At the DFT-LDA level, the (001) surface of CoSe2 in Fd-3m (11.9 Å film) shows an E_vac − E_F of 5.38 eV.
According to r2SCAN+D3(BJ)-ATM, a nanosheet of PdBr3 in C2/m (3L) has an E_vac − E_F of 5.99 eV.
According to DFT (PBEsol), the (110) surface of GaAlGe in F-43m (slab thickness = 11.0 Å) (remark: doubtful) has an E_vac − E_F of 4.43 eV.
According to BLYP, the (100) surface of Ca3Al2Si2 in Immm (slab thickness = 10.2 Å) has an E_vac − E_F of 3.04 eV.
According to HSE06 hybrid DFT, the (001) surface of ScFe4Si2 in P42/mnm (9.3 Å film) (remark: doubtful) has an E_vac − E_F of 4.40 eV.
At the DFT (PBEsol) level, the (11-20) surface of Nb2WTiC4 in R3m (7.7 Å film) shows an E_vac − E_F of 4.04 eV.
At the r2SCAN+SOC level, the (11-20) surface of Sr6Pt2Au in P-31m (slab thickness = 3.7 Å) shows an E_vac − E_F of 2.60 eV.
According to DFT (PBEsol), the (100) surface of Mg2Zn2Al in P4/mbm (slab thickness = 13.2 Å) has an E_vac − E_F of 3.83 eV.